DFT results

When a Zn atom (bonded to 4 O at 1.92 to 2.08 Å) in amorphous Ga-Zn oxide (Ga:Zn = 5:1) (defect-free, quenched sample 7) is calculated with r2SCAN with semicore states (remark: such values missed their lab check; a learned potential made the glass), the quadrupole coupling C_Q of ⁶⁷Zn is -14.4 MHz.
When a Zn atom (bonded to 3 O; 3.62 Å from the defect) at an O vacancy holding one H (charge +1; as H on metal; the missing O was bonded to 2 Ga and 1 Zn; nearest metals Ga at 1.7 Å, Zn at 2.1 Å, Ga at 2.4 Å, Zn at 3.5 Å and Zn at 3.6 Å) in amorphous mixed oxide of indium, gallium and zinc in the atomic proportions 1:1:2 is calculated with DFT (r2SCAN) (remark: such values missed their lab check; a learned potential made the glass), the quadrupole coupling C_Q of ⁶⁷Zn is 53.6 MHz and the field-gradient asymmetry η is 0.15.
When a Zn atom (bonded to 3 O and 1 H; to 4 O without the defect; 1.69 Å from the defect) at interstitial H (charge -1; as H on metal; nearest metals Zn at 1.6 Å, Zn at 1.7 Å, Ga at 3.2 Å, Ga at 3.2 Å and Ga at 3.5 Å) in non-crystalline Ga-Zn oxide of metal composition Ga:Zn = 1:1 is calculated with DFT (r2SCAN) (remark: such values missed their lab check; a learned potential made the glass; usually not the lowest form at this charge; includes a lasting rearrangement of the glass), the quadrupole coupling C_Q of ⁶⁷Zn is 10.6 MHz and the field-gradient asymmetry η is 0.68.
When a Zn atom (bonded to 4 O; 3.48 Å from the defect) at interstitial H (charge -1; as H on metal; nearest metals Zn at 1.7 Å, In at 1.9 Å, Zn at 2.2 Å, Zn at 3.3 Å and Zn at 3.3 Å) in amorphous mixed oxide of indium, gallium and zinc in the atomic proportions 5:1:6 is calculated with LAK on r2SCAN geometries (remark: such values missed their lab check; a learned potential made the glass; usually not the lowest form at this charge), the quadrupole coupling C_Q of ⁶⁷Zn is 22.0 MHz.